Computed values

Task: estimate the r²SCANh result for Mg3IrO6 (space group R-3, no. 148).
Answer: ΔEf -2.05 eV/atom

Task: estimate the r²SCAN+rVV10 result for BaAu2Zn2 (space group I4/mmm, no. 139).
Answer: net magnetic moment μ 0.00 μB/atom

Q: What does HSE06+MBD-FI (on r²SCAN+rVV10's structures) give for 4Ha-NbSe2 (scheme: MBD-FI, parts: layers)?
A: The exfoliation energy at the HSE06+MBD-FI level is 21.6 meV/Å^2.

Q: What does DFT (LDA) give for MAX-phase Mo2GaC?
A: The net magnetic moment μ is 0.00 μB/atom.

Task: estimate the DFT-r2SCAN result for CdPo(110) surface (space group F-43m, no. 216).
Answer: surface formation energy 0.21 J m⁻²

Task: estimate the r²SCAN+rVV10 result for BaCd2Cl6 (space group P-31m, no. 162).
Answer: bulk modulus 32 GPa

Task: estimate the DFT-r2SCAN result for a dilute As impurity in FeIr2 (space group Immm, no. 71).
Answer: As solution energy E_sol 0.58 eV, solution energy of As referenced to its chemical potential at saturation 1.40 eV and relaxation volume of the As solute 1.3 Å^3

Q: What does r²SCAN+rVV10 give for AgAlSnTe4(103) surface (space group I-4, no. 82)?
A: The surface formation energy is 0.52 J m⁻².